Computed values

compound & space group & theory & result & lab value \\
\hline
CoSbS & P213 & hybrid DFT (HSE06) & calculated lowest direct bandgap 1.58 eV & CoSbS (pararammelsbergite type, Pbca): band gap 0.5 eV (thermal gap, from data above 600 K, resistivity vs temperature) \\
YSI & Pmmn & r²SCAN+D3 & calculated lowest direct bandgap 3.04 eV & - \\
Mg$_{2}$ZnWO$_{6}$ & #146 & r²SCANh & calculated lowest direct bandgap 4.38 eV; calculated band gap including spin-orbit coupling 4.23 eV; ρ$_{calc}$ 6.20 g/cc; energy above the convex hull of competing phases 37 meV per atom & - \\
LiGdO$_{2}$ & #14 & DFT (r2SCAN) & calculated lowest direct bandgap 4.42 eV & - \\
Rb$_{2}$Pd$_{3}$S$_{4}$ & #69 & r²SCAN+rVV10 & calculated lowest direct bandgap 1.40 eV & - \\
Tl$_{2}$PbCl$_{6}$ & #14 & hybrid DFT (HSE06) & calculated lowest direct bandgap 1.99 eV & - \\
Li4Cu2S3 & Fmmm & hybrid DFT (HSE06) & calculated lowest direct bandgap 2.64 eV & - \\
PbB$_{2}$O$_{3}$F$_{2}$ & #32 & r²SCAN+rVV10 & calculated lowest direct bandgap 5.41 eV & - \\
LiMgBO$_{3}$ (lithium magnesium borate) & #2 & hybrid DFT (HSE06) & calculated lowest direct bandgap 6.88 eV; ρ$_{calc}$ 2.61 g/cc; energy above the convex hull of competing phases -13 meV per atom & - \\
CaNi$_{3}$Mn$_{4}$O$_{12}$ & #146 & DFT (r2SCAN) & calculated lowest direct bandgap 1.73 eV & - \\
PbFCl-type barium hydride chloride & - & DFT (PBE) & calculated lowest direct bandgap 3.46 eV & - \\
LiBa2AlO4 & I-4 & r²SCAN+U & calculated lowest direct bandgap 4.70 eV & - \\
VHTe$_{2}$ & #194 & hybrid DFT (HSE06) & calculated lowest direct bandgap 1.76 eV & - \\
Ba$_{3}$(AsO$_{4}$)$_{2}$ (barium orthoarsenate) & #166 & DFT (PBEsol) & calculated lowest direct bandgap 4.51 eV & - \\
CsNaPdAs2 & Cmcm & HSEsol & calculated lowest direct bandgap 1.48 eV; ρ$_{calc}$ 5.15 g/cc; energy above the convex hull of competing phases -9 meV per atom & - \\
CaCuF4 & I4/mcm & r²SCAN+rVV10 & calculated lowest direct bandgap 2.39 eV & - \\
AuBr & P42/ncm & hybrid DFT (HSE06) & calculated lowest direct bandgap 2.59 eV & - \\
TiVO4 & P212121 & hybrid DFT (HSE06) & calculated lowest direct bandgap 2.21 eV; ρ$_{calc}$ 5.04 g/cc & - \\
NaBaSb & F-43m & hybrid DFT (HSE06) & calculated lowest direct bandgap 2.17 eV & - \\
TlScTe$_{2}$ & #166 & hybrid DFT (HSE06) & calculated lowest direct bandgap 1.08 eV & - \\
AgAuGa$_{2}$O$_{4}$ & #160 & hybrid DFT (HSE06) & calculated lowest direct bandgap 2.68 eV & - \\
Li2BeGe & F-43m & hybrid DFT (HSE06) & calculated lowest direct bandgap 1.68 eV & - \\
LiTlMnF$_{6}$ & #149 & r²SCAN+U & calculated lowest direct bandgap 1.14 eV & - \\
Sr5Cu2F12 & C222 & hybrid DFT (HSE06) & calculated lowest direct bandgap 2.92 eV & - \\